crystal & space group & functional & minimum optical mode frequency at Γ from a machine-learning force field (MLFF, imaginary modes negative) [1/cm] & highest Γ-point phonon frequency without LO-TO splitting (machine-learning potential) [1/cm] & lowest phonon frequency at cell-doubling wavevectors from a machine-learning potential (negative if imaginary) [1/cm] & largest imaginary phonon frequency from a machine-learning potential (given as negative, 0 if none) [1/cm] & MLIP maximum phonon frequency [1/cm] & mean phonon frequency ⟨ω⟩ (MLIP) [1/cm] \\
\hline
CoGe & P$\bar{6}$2m & a learned potential, harmonic, on a structure that the potential relaxed and DFT didn't & 145 & 369 & 53 & 0 & 395 & 203 \\